formula; symmetry; functional; remark; magnetic moment [μB per atom]
DyMoC2; Pnma; DFT-r2SCAN; 4f moments left out; 0.00